Relaxed structures from a DFT study of interstitial O at the threading mixed (a+c) dislocation in AlN (P63mc)

They can include metastable forms and reference structures, such as a clean host or a free molecule. Learned potentials proposed many of the starting structures, and made any amorphous part.

The defect in the dipole's cell (Al336N336O, charge +1, net moment 1 μB), relaxed in r2SCAN:
673
Lattice="18.421 -18.8895 1.8583 18.7425 18.8895 -2.6399 0 0 9.9566" pbc="T T T"
N 13.534 11.832 -1.672
N 22.907 11.65 -1.537
Al 27.5 7.22 -1.393
N 16.728 11.735 -1.438
N 19.849 11.693 -1.409
Al 25.946 9.846 -1.262
N 21.59 14.373 -1.267
N 15.459 14.481 -1.323
N 18.536 14.417 -1.222
Al 24.443 7.201 -1.073
Al 13.499 9.955 -1.136
Al 26.08 4.571 -1.036
Al 15.11 7.21 -0.992
Al 22.885 9.867 -0.992
Al 24.474 12.517 -1.012
N 20.406 17.104 -0.959
Al 18.263 7.213 -0.878
Al 21.372 7.2 -0.907
Al 16.667 9.914 -0.922
Al 19.798 9.891 -0.88
Al 15.175 12.655 -0.89
N 17.323 17.177 -0.926
Al 27.873 2.001 -0.787
Al 16.828 4.52 -0.797
Al 19.953 4.52 -0.771
Al 23.035 4.521 -0.846
Al 18.329 12.599 -0.77
Al 21.425 12.568 -0.809
Al 31.345 1.269 -0.728
Al 24.814 1.859 -0.694
Al 34.475 0.982 -0.643
Al 18.662 1.824 -0.585
Al 21.744 1.824 -0.614
Al 17.073 15.345 -0.552
Al 20.122 15.288 -0.554
Al 26.574 -0.77 -0.447
N 31.883 4.674 -0.296
Al 18.928 18.019 -0.253
Al 28.33 -3.388 -0.073
Al 9.437 0.459 -0.072
Al 33.419 3.701 -0.097
N 7.094 4.421 -0.014
N 30 -4.309 0.067
Al 6.552 0.782 0.058
Al 3.496 0.869 0.068
Al 13.17 -3.682 0.232
N 8.833 7.11 0.303
Al 5.43 3.54 0.389
N 29.073 4.557 0.399
N 10.373 4.281 0.481
N 27.464 7.218 0.484
N 10.399 9.934 0.464
Al 30.296 -6.177 0.591
N 8.723 -4.674 0.636
Al 8.619 3.439 0.603
N 25.91 9.866 0.622
Al 11.766 -6.378 0.71
Al 30.663 3.642 0.729
Al 7.192 6.212 0.699
N 11.963 7.129 0.66
N 7.18 -7.287 0.798
N 26.086 4.537 0.846
N 24.431 7.197 0.814
N 13.536 9.939 0.782
Al 29.047 6.358 0.9
N 15.129 7.195 0.922
N 22.863 9.88 0.9
N 24.424 12.554 0.875
Al 10.26 -9.029 0.984
Al 10.275 -3.879 1.003
N 32.731 -1.558 0.95
N 13.673 4.42 0.966
N 23.048 4.507 1.047
Al 10.36 6.131 1.045
N 18.273 7.207 1.026
N 21.372 7.197 0.989
Al 27.483 8.987 1.046
N 16.674 9.922 0.986
N 19.79 9.9 1.02
N 15.18 12.688 1.029
N 31.219 1.828 1.062
N 27.938 1.903 1.107
N 16.85 4.499 1.111
N 19.971 4.507 1.129
N 18.311 12.62 1.135
N 21.39 12.593 1.088
Al 8.75 -6.421 1.208
N 5.837 -4.582 1.174
N 30.775 -3.603 1.237
N 24.84 1.834 1.206
Al 11.937 8.98 1.204
Al 32.608 -3.368 1.313
N 29.545 -0.619 1.295
N 34.452 1.074 1.264
N 12.494 1.619 1.327
N 15.594 1.769 1.311
N 18.686 1.806 1.317
N 21.768 1.806 1.286
Al 26 6.329 1.319
N 20.072 15.324 1.345
N 26.559 -0.785 1.444
Al 27.658 3.704 1.402
Al 13.554 6.264 1.424
Al 24.421 8.975 1.379
Al 13.551 11.747 1.401
N 17.031 15.366 1.353
N 7.798 -1.97 1.5
N 20.489 -0.901 1.516
N 23.548 -0.89 1.486
Al 12.155 3.446 1.541
Al 22.935 6.304 1.547
Al 15.087 9.015 1.479
N 4.737 -1.835 1.612
N 11.312 -1.328 1.629
N 14.338 -0.99 1.631
N 17.417 -0.913 1.56
Al 24.616 3.64 1.636
Al 16.716 6.315 1.604
Al 19.843 6.311 1.638
Al 18.234 9.008 1.597
Al 21.344 8.984 1.563
Al 22.926 11.645 1.551
Al 16.722 11.715 1.625
N 18.891 18.059 1.644
N 22.32 -14.387 1.711
N 19.204 -14.342 1.725
Al 7.396 -3.752 1.733
N 19.212 -3.61 1.74
N 22.282 -3.614 1.708
N 25.339 -3.586 1.749
O 28.068 -3.264 1.686
Al 34.279 -0.748 1.65
Al 15.314 3.588 1.718
Al 21.544 3.615 1.747
Al 19.851 11.678 1.67
Al 31.088 -1.382 1.848
N 9.409 0.491 1.79
Al 29.582 1.209 1.828
Al 18.444 3.617 1.773
N 33.371 3.804 1.792
Al 21.583 14.351 1.82
Al 15.455 14.451 1.832
N 16.151 -14.277 1.878
N 20.926 -11.689 1.867
N 24.076 -11.733 1.926
N 19.421 -8.995 1.95
N 22.538 -9.024 1.923
N 20.92 -6.319 1.861
N 24.038 -6.322 1.892
N 16.157 -3.631 1.856
N 6.56 0.822 1.947
Al 23.341 0.926 1.919
Al 26.426 1.024 1.856
Al 18.529 14.386 1.867
Al 18.836 -17.978 1.955
N 17.83 -11.649 1.967
N 25.688 -9.02 2.045
N 17.831 -6.308 1.952
Al 4.419 -3.645 1.992
Al 14.117 0.839 2.007
N 3.51 0.9 1.967
Al 17.181 0.902 1.985
Al 20.259 0.912 1.963
Al 32.954 2.018 1.988
N 16.338 -8.98 2.125
N 27.2 -6.224 2.059
N 13.144 -3.757 2.098
Al 28.12 -1.549 2.111
Al 17.338 17.132 2.142
Al 20.396 17.076 2.12
Al 20.731 -15.297 2.215
N 14.768 -11.608 2.243
N 14.77 -6.342 2.18
Al 18.987 -1.799 2.196
Al 22.052 -1.797 2.161
Al 25.11 -1.754 2.15
Al 11.168 0.527 2.175
Al 17.663 -15.261 2.29
Al 15.928 -1.822 2.276
Al 9.484 -1.481 2.333
Al 6.352 -1.015 2.283
Al 3.259 -0.922 2.346
N 5.452 3.576 2.296
Al 19.37 -12.583 2.447
Al 22.47 -12.617 2.421
N 13.263 -8.978 2.449
Al 17.717 -4.506 2.443
Al 20.769 -4.51 2.361
Al 23.843 -4.504 2.374
Al 12.888 -1.968 2.393
Al 20.973 -9.907 2.503
Al 24.096 -9.929 2.546
Al 19.388 -7.204 2.514
Al 22.483 -7.22 2.478
N 30.436 -6.192 2.503
Al 26.928 -4.404 2.482
N 8.636 3.446 2.494
N 30.372 3.957 2.508
Al 16.316 -12.538 2.636
Al 17.894 -9.882 2.612
Al 25.626 -7.193 2.572
N 11.713 -6.347 2.588
Al 14.707 -4.552 2.648
N 7.222 6.232 2.609
N 11.729 -11.608 2.678
Al 27.239 -9.94 2.749
Al 16.336 -7.203 2.686
Al 8.191 1.601 2.651
Al 5.111 1.746 2.66
Al 2.026 1.804 2.665
N 10.146 -3.662 2.772
Al 32.014 4.72 2.809
N 28.95 6.384 2.784
Al 14.839 -9.854 2.876
N 10.208 -9.005 2.863
Al 28.799 -7.108 2.88
N 27.425 8.981 2.931
Al 13.299 -12.493 3.031
Al 13.293 -7.212 3.009
Al 30.843 -4.385 3.037
Al 7.097 4.38 3.048
N 10.417 6.136 2.968
N 8.693 -6.367 3.086
Al 11.702 -4.557 3.104
N 11.974 8.975 3.122
N 32.482 -3.347 3.184
N 25.938 6.301 3.209
Al 11.79 -9.861 3.272
N 27.53 3.659 3.27
N 13.582 6.253 3.335
N 24.379 8.96 3.268
N 13.556 11.798 3.319
N 12.137 3.458 3.434
N 22.894 6.277 3.442
Al 8.803 7.093 3.363
N 15.098 9.026 3.391
N 22.905 11.651 3.441
Al 10.265 -7.255 3.454
N 34.279 -0.741 3.542
N 24.552 3.587 3.529
Al 29.017 4.688 3.523
N 16.711 6.306 3.509
N 19.819 6.295 3.538
N 18.23 9.011 3.499
N 21.322 8.979 3.459
Al 10.374 9.915 3.523
N 16.728 11.739 3.534
N 7.294 -3.665 3.598
N 31.271 -0.685 3.591
N 15.294 3.569 3.624
N 21.5 3.581 3.646
Al 10.415 4.304 3.565
Al 27.479 7.25 3.589
N 19.847 11.694 3.569
N 29.562 1.278 3.73
N 18.413 3.593 3.677
Al 11.946 7.134 3.72
Al 25.94 9.856 3.717
N 21.582 14.373 3.714
N 15.383 14.487 3.727
Al 8.844 -4.629 3.756
N 23.314 0.881 3.82
N 26.428 0.944 3.758
N 18.513 14.415 3.768
N 18.84 -17.939 3.857
Al 7.23 -7.269 3.894
N 4.351 -3.599 3.882
N 14.093 0.804 3.902
N 17.15 0.869 3.884
N 20.226 0.877 3.864
N 32.979 2.004 3.875
Al 26.061 4.569 3.944
Al 24.438 7.203 3.905
Al 13.501 9.943 3.854
N 28.232 -1.728 3.987
N 11.151 0.558 4.05
Al 13.65 4.46 4.027
Al 15.112 7.207 3.989
Al 22.883 9.868 3.987
Al 24.47 12.52 3.967
N 20.406 17.099 4.021
N 17.328 17.156 4.044
N 20.744 -15.268 4.117
N 18.956 -1.833 4.095
N 22.037 -1.831 4.062
N 25.132 -1.799 4.054
Al 32.734 -1.641 4.066
Al 23.032 4.518 4.134
Al 18.263 7.213 4.101
Al 21.371 7.199 4.072
Al 16.668 9.915 4.056
Al 19.798 9.891 4.1
Al 15.17 12.638 4.102
N 17.659 -15.22 4.186
N 15.891 -1.861 4.172
N 9.427 -1.375 4.233
N 6.295 -0.959 4.185
N 3.207 -0.875 4.245
Al 27.91 2.009 4.172
Al 16.829 4.519 4.182
Al 19.954 4.519 4.207
Al 18.325 12.596 4.214
Al 21.423 12.567 4.171
N 19.368 -12.562 4.343
N 22.482 -12.593 4.323
Al 5.854 -4.603 4.272
N 17.681 -4.533 4.336
N 20.758 -4.531 4.26
N 23.884 -4.522 4.28
N 12.871 -2.022 4.271
Al 34.494 0.992 4.328
Al 31.404 1.134 4.283
Al 24.835 1.847 4.29
N 20.969 -9.897 4.403
N 19.367 -7.211 4.409
N 22.48 -7.222 4.381
N 27.096 -4.432 4.391
Al 29.563 -0.565 4.421
Al 12.496 1.683 4.398
Al 15.579 1.798 4.386
Al 18.666 1.824 4.394
Al 21.753 1.822 4.364
Al 17.019 15.338 4.433
Al 20.106 15.286 4.427
N 16.299 -12.509 4.525
N 17.873 -9.873 4.504
N 24.109 -9.921 4.454
N 25.644 -7.201 4.485
N 14.647 -4.587 4.532
Al 26.629 -0.817 4.544
N 8.141 1.667 4.542
Al 17.353 -17.024 4.575
N 16.295 -7.212 4.574
Al 7.747 -2.043 4.6
Al 17.404 -0.89 4.638
Al 20.478 -0.885 4.595
Al 23.554 -0.875 4.57
N 1.986 1.846 4.564
N 5.071 1.794 4.559
N 27.27 -9.946 4.665
Al 4.713 -1.867 4.691
Al 11.284 -1.208 4.726
Al 14.326 -0.948 4.707
N 31.876 4.659 4.668
Al 18.925 18.012 4.725
Al 19.242 -14.371 4.807
Al 22.342 -14.415 4.785
N 14.804 -9.845 4.761
N 28.825 -7.126 4.79
Al 19.207 -3.593 4.82
Al 22.289 -3.597 4.786
Al 25.413 -3.56 4.826
N 13.259 -12.437 4.912
Al 20.942 -11.7 4.946
N 13.235 -7.234 4.893
Al 20.914 -6.306 4.939
N 30.417 -4.297 4.887
Al 16.159 -3.604 4.942
Al 9.438 0.459 4.905
Al 33.408 3.676 4.869
Al 16.214 -14.305 4.977
Al 24.07 -11.746 4.995
Al 19.434 -8.99 5.032
Al 22.533 -9.019 4.998
Al 17.838 -6.292 5.036
Al 24.025 -6.309 4.964
N 11.616 -4.635 4.971
Al 28.668 -3.509 5.027
Al 6.555 0.782 5.036
Al 3.5 0.87 5.047
N 7.094 4.421 4.963
Al 17.871 -11.658 5.054
Al 25.665 -9.025 5.112
Al 27.171 -6.251 5.131
N 11.738 -9.867 5.153
Al 16.372 -8.969 5.215
Al 13.172 -3.68 5.21
Al 14.841 -11.6 5.338
N 10.204 -7.28 5.333
Al 14.794 -6.318 5.274
N 8.833 7.108 5.28
Al 5.43 3.54 5.367
N 28.992 4.643 5.358
N 10.402 9.926 5.437
Al 13.311 -8.978 5.543
Al 30.361 -6.12 5.53
N 10.373 4.28 5.46
N 27.447 7.243 5.469
N 8.722 -4.668 5.616
Al 8.619 3.438 5.581
N 11.964 7.13 5.639
N 25.903 9.875 5.602
Al 11.765 -6.372 5.688
Al 30.57 3.873 5.734
Al 7.192 6.211 5.677
Al 11.783 -11.602 5.778
N 7.177 -7.28 5.775
N 26.065 4.547 5.826
N 24.422 7.203 5.792
N 13.519 9.961 5.77
N 13.673 4.421 5.945
Al 29.026 6.408 5.904
N 15.126 7.202 5.902
N 22.859 9.884 5.878
N 24.42 12.558 5.855
Al 10.254 -9.015 5.961
Al 10.274 -3.872 5.983
N 32.668 -1.594 5.953
N 23.045 4.505 6.026
Al 10.36 6.132 6.023
N 18.272 7.209 6.004
N 21.37 7.198 5.968
Al 27.476 9.005 6.032
N 16.672 9.925 5.963
N 19.787 9.903 5.999
N 15.17 12.664 6.005
N 27.939 1.943 6.059
N 16.85 4.501 6.089
N 19.971 4.506 6.107
N 18.299 12.62 6.116
N 21.385 12.595 6.067
Al 8.747 -6.414 6.187
N 5.834 -4.579 6.153
Al 32.307 -3.417 6.152
N 34.495 1.035 6.233
N 31.414 1.32 6.183
N 24.858 1.822 6.185
Al 11.934 8.981 6.187
N 29.548 -0.599 6.286
N 12.495 1.619 6.305
N 15.596 1.769 6.289
N 18.689 1.805 6.295
N 21.776 1.803 6.264
Al 25.987 6.339 6.299
N 20.043 15.323 6.323
N 16.943 15.366 6.324
N 26.642 -0.846 6.434
Al 27.633 3.735 6.388
Al 13.554 6.266 6.403
Al 24.415 8.979 6.358
Al 13.52 11.798 6.369
N 17.325 -16.989 6.472
N 7.797 -1.968 6.479
N 17.421 -0.913 6.538
N 20.5 -0.903 6.494
N 23.577 -0.898 6.467
Al 12.155 3.447 6.519
Al 22.931 6.304 6.526
Al 15.08 9.028 6.454
Al 21.34 8.986 6.542
Al 22.922 11.648 6.531
N 4.737 -1.836 6.591
N 11.312 -1.329 6.608
N 14.34 -0.991 6.609
Al 34.293 -0.793 6.62
Al 24.611 3.632 6.615
Al 16.714 6.318 6.582
Al 19.841 6.311 6.617
Al 18.231 9.01 6.575
Al 16.712 11.718 6.61
Al 19.845 11.683 6.649
N 18.867 18.052 6.622
N 22.32 -14.387 6.689
N 19.202 -14.34 6.703
Al 7.393 -3.749 6.713
N 19.222 -3.61 6.718
N 22.31 -3.615 6.686
N 25.432 -3.594 6.723
Al 31.311 -0.553 6.748
Al 15.314 3.588 6.696
Al 21.543 3.613 6.725
N 33.385 3.764 6.739
Al 15.309 14.447 6.721
N 20.926 -11.688 6.845
N 20.923 -6.318 6.839
N 16.161 -3.631 6.834
N 9.41 0.492 6.767
Al 26.454 0.993 6.817
Al 29.548 1.316 6.84
Al 18.443 3.617 6.751
Al 18.478 14.393 6.833
Al 21.565 14.355 6.796
Al 18.844 -17.973 6.932
N 16.142 -14.282 6.86
N 24.074 -11.735 6.904
N 17.829 -11.65 6.946
N 19.422 -8.994 6.928
N 22.539 -9.022 6.901
N 17.833 -6.308 6.93
N 24.045 -6.325 6.869
N 28.625 -3.5 6.948
N 6.561 0.822 6.925
N 3.514 0.898 6.945
Al 20.264 0.91 6.941
Al 23.352 0.92 6.896
N 25.684 -9.028 7.022
N 27.191 -6.273 7.037
Al 4.413 -3.644 6.971
Al 14.118 0.839 6.985
Al 17.183 0.902 6.963
Al 33.029 1.983 6.999
N 16.339 -8.981 7.104
N 13.146 -3.757 7.076
Al 22.068 -1.798 7.137
Al 25.153 -1.765 7.128
Al 28.242 -1.651 7.113
Al 17.3 17.128 7.123
Al 20.379 17.075 7.096
Al 20.731 -15.296 7.193
N 14.768 -11.612 7.224
N 14.773 -6.342 7.158
Al 18.993 -1.8 7.174
Al 11.169 0.528 7.154
Al 17.663 -15.258 7.273
Al 20.783 -4.508 7.336
Al 23.885 -4.503 7.339
Al 15.931 -1.822 7.254
Al 9.482 -1.476 7.311
Al 6.35 -1.014 7.262
Al 3.257 -0.923 7.324
N 5.452 3.575 7.274
Al 19.37 -12.583 7.426
Al 22.469 -12.618 7.399
N 13.267 -8.978 7.427
Al 17.722 -4.506 7.421
Al 27.036 -4.436 7.447
Al 12.889 -1.968 7.371
Al 20.973 -9.906 7.482
Al 24.093 -9.933 7.524
Al 19.39 -7.202 7.492
Al 22.485 -7.216 7.456
N 30.392 -6.103 7.478
N 8.636 3.446 7.472
N 30.453 3.665 7.5
Al 16.316 -12.543 7.618
Al 17.894 -9.882 7.591
Al 25.62 -7.203 7.557
N 11.715 -6.347 7.566
Al 14.709 -4.552 7.627
Al 8.192 1.601 7.63
Al 5.112 1.745 7.638
Al 2.03 1.802 7.643
N 7.22 6.23 7.586
N 11.729 -11.606 7.657
Al 27.238 -9.944 7.724
Al 16.337 -7.203 7.665
N 10.208 -9.003 7.842
Al 28.78 -7.119 7.829
N 10.147 -3.662 7.753
Al 31.985 4.598 7.805
N 28.977 6.331 7.781
Al 14.84 -9.856 7.857
N 10.416 6.136 7.946
N 27.433 8.964 7.914
Al 13.302 -12.488 8.021
Al 13.294 -7.211 7.988
Al 7.097 4.379 8.027
N 8.692 -6.366 8.065
Al 11.703 -4.558 8.082
Al 30.388 -4.286 8.089
N 32.144 -3.472 8.055
N 11.968 8.977 8.105
Al 11.792 -9.857 8.249
N 25.941 6.301 8.184
N 24.38 8.958 8.246
N 27.56 3.668 8.264
N 13.581 6.254 8.313
Al 8.801 7.09 8.341
Al 10.265 -7.252 8.433
N 12.137 3.458 8.411
N 22.895 6.28 8.42
N 15.095 9.033 8.364
N 21.323 8.979 8.437
N 34.233 -0.771 8.503
N 24.558 3.596 8.506
Al 10.414 4.303 8.543
Al 29.15 4.585 8.464
N 16.709 6.308 8.487
N 19.819 6.295 8.517
N 18.229 9.01 8.478
Al 10.36 9.908 8.502
N 7.29 -3.664 8.578
N 31.288 -0.559 8.621
N 15.293 3.569 8.603
N 21.501 3.583 8.624
Al 8.842 -4.628 8.734
N 26.389 0.962 8.718
N 29.47 1.241 8.707
N 18.412 3.594 8.655
Al 11.945 7.134 8.699
N 18.854 -17.947 8.834
N 20.219 0.877 8.841
N 23.3 0.885 8.796
Al 7.226 -7.262 8.875
N 4.34 -3.598 8.861
N 14.091 0.804 8.88
N 17.147 0.869 8.862
N 33.013 2.028 8.871
N 22.022 -1.832 9.037
N 25.104 -1.799 9.029
N 28.169 -1.67 9.006
Al 32.645 -1.654 9.019
N 11.149 0.558 9.028
Al 13.649 4.461 9.005
N 20.746 -15.27 9.095
N 15.888 -1.862 9.15
N 18.949 -1.834 9.072
N 17.666 -15.23 9.167
N 20.741 -4.535 9.234
N 23.836 -4.53 9.242
N 12.869 -2.024 9.25
N 9.424 -1.373 9.211
N 6.29 -0.959 9.164
N 3.197 -0.876 9.223
N 19.367 -12.565 9.321
N 22.481 -12.595 9.302
Al 5.846 -4.6 9.251
N 17.674 -4.537 9.314
N 26.943 -4.476 9.341
N 20.966 -9.899 9.381
N 24.103 -9.927 9.432
N 19.362 -7.214 9.387
N 22.471 -7.227 9.359
Al 29.554 -0.532 9.37
Al 12.495 1.683 9.376
Al 15.577 1.798 9.364
N 16.298 -12.522 9.502
N 17.87 -9.878 9.483
N 25.624 -7.216 9.47
N 14.644 -4.591 9.51
Al 23.532 -0.871 9.544
N 8.139 1.667 9.52
N 1.981 1.843 9.543
N 5.068 1.793 9.537
Al 17.369 -17.038 9.555
N 27.263 -9.954 9.641
N 16.291 -7.22 9.553
Al 7.744 -2.042 9.578
Al 17.399 -0.89 9.616
Al 20.468 -0.884 9.572
N 14.797 -9.868 9.742
N 28.795 -7.147 9.75
Al 4.705 -1.866 9.669
Al 11.282 -1.209 9.703
Al 14.324 -0.949 9.685
Al 19.244 -14.374 9.786
Al 22.343 -14.417 9.763
Al 19.198 -3.595 9.798
Al 22.263 -3.599 9.761
Al 25.331 -3.567 9.797
Al 16.209 -14.32 9.947
N 13.255 -12.516 9.894
Al 20.941 -11.702 9.924
N 13.235 -7.244 9.871
Al 20.908 -6.308 9.916
Al 24.011 -6.312 9.941
N 11.617 -4.641 9.95
Al 16.155 -3.606 9.92
Al 17.866 -11.664 10.033
Al 24.068 -11.749 9.973
Al 19.43 -8.994 10.01
Al 22.529 -9.023 9.976
Al 17.834 -6.296 10.014
N 11.742 -9.892 10.13
Al 25.658 -9.032 10.09
Al 27.144 -6.253 10.102
Al 16.365 -8.98 10.193
Al 14.826 -11.634 10.317
N 10.207 -7.29 10.312
Al 14.791 -6.323 10.253
Al 13.31 -8.99 10.523
Al 11.799 -11.633 10.76
N 17.319 -17.002 11.454
